PBEsol predicts that the Mn-Co-Ga-Sn compound Mn3Co6Ga2Sn (space group P-3m1) (-3.6% uniaxial strain along [0001]) has a density of states within about 0.4 eV of the Fermi energy of 0.535 states/eV per atom, a maximum spin magnetic moment on a single atom of 2.827 Bohr magnetons and a uniaxial stress (+ tensile, − compressive) of -14.61 GPa.

r2SCAN predicts that VO2(B) (space group C2/m) has a density of states within about 0.4 eV of the Fermi energy of 0.356 states/eV per atom, a spin polarization ratio near the Fermi energy of 99.98 % and a maximum spin magnetic moment on a single atom of 1.227 Bohr magnetons.

LDA predicts that the magnesium copper oxide MgCuO2 (space group P4mm) (remark: doubtful) has a density of states within about 0.4 eV of the Fermi energy of 0.229 states/eV per atom.

PBEsol predicts that ordered Ta0.75Nb0.25Co2 (space group R3m) (spins alternating (11-20) planes) has a density of states within about 0.4 eV of the Fermi energy of 1.432 states/eV per atom, a maximum spin magnetic moment on a single atom of 0.000 Bohr magnetons and an energy relative to the ferromagnetically initialized state of 1.15 meV per Co atom.

rSCAN predicts that TaSi2CGe2 (space group P3m1) (-3% biaxial strain in the (0001) plane) has a density of states within about 0.4 eV of the Fermi energy of 0.344 states/eV per atom.

r2SCAN+rVV10 predicts that Fe (space group I4/mmm) has a density of states within about 0.4 eV of the Fermi energy of 1.087 states/eV per atom and a maximum spin magnetic moment on a single atom of 2.461 Bohr magnetons. As measured, Fe (γ, Fm-3m) has an ordered moment of 0.7 μB (for Fe, neutron diffraction).

PBE gives the indium sodium oxide InNaO (space group P4/mmm) a density of states within about 0.4 eV of the Fermi energy of 0.225 states/eV per atom.

rev-vdW-DF2 predicts that In6P2As3Sb (space group P3m1) (+3% biaxial strain in the (0001) plane) has a density of states within about 0.4 eV of the Fermi energy of 0.485 states/eV per atom.

r2SCAN gives the tantalum vanadium tungsten oxide TaV2WO8 (space group Cmm2) (on the lattice of TaNb2WO8) a density of states within about 0.4 eV of the Fermi energy of 0.271 states/eV per atom, a spin polarization ratio near the Fermi energy of 82.33 % and a maximum spin magnetic moment on a single atom of 1.756 Bohr magnetons.

LDA predicts that the tin rhenium oxide SnReO5 (space group Amm2) (remark: doubtful) has a density of states within about 0.4 eV of the Fermi energy of 0.352 states/eV per atom.

r2SCAN predicts that Ti2C (space group Fd-3m) has a density of states within about 0.4 eV of the Fermi energy of 0.492 states/eV per atom, a G_VRH of 81.34 GPa, a Young's modulus (Voigt–Reuss–Hill average) of 206.3 GPa, an elastic stiffness c11 of 205.0 GPa, an elastic stiffness c12 of 120.1 GPa and an elastic stiffness c44 of 125.5 GPa.

PBEsol gives the hafnium niobium nitride HfNb2N3 (space group P4/mmm) (at 3 GPa) a density of states within about 0.4 eV of the Fermi energy of 0.430 states/eV per atom.